DFT results

r2SCAN+U+rVV10 run on monoclinic InVI4 [C2/m] finished: V_zz(In) = -2.29 ×10²¹ V/m², EFG asymmetry parameter η at the In site = 0.42, absolute value of eQV_zz/h at the indium nucleus = 42.7 MHz, highest-frequency In NQR line = 7.01 MHz, V_zz(V) = 0.46 ×10²¹ V/m², EFG asymmetry parameter η at the V site = 0.04
r2SCAN+U run on hexagonal AgCuO2 [P6_3/mmc] finished: V_zz(O) = 3.60 ×10²¹ V/m², EFG asymmetry parameter η at the O site = 0.00, absolute value of eQV_zz/h at the oxygen nucleus = 2.23 MHz, highest-frequency O NQR line = 0.669 MHz
r2SCAN run on monoclinic Ca2Pt2Ga3Sn [Cm] finished: V_zz(Sn) = 10.5 ×10²¹ V/m², EFG asymmetry parameter η at the Sn site = 0.00
r2SCAN run on monoclinic Na2CaMgF6 [P2_1/c] finished: V_zz(Na) = -0.82 ×10²¹ V/m², EFG asymmetry parameter η at the Na site = 0.58, absolute value of eQV_zz/h at the sodium nucleus = 2.07 MHz, highest-frequency Na NQR line = 1.09 MHz, V_zz(Ca) = 1.32 ×10²¹ V/m², EFG asymmetry parameter η at the Ca site = 0.58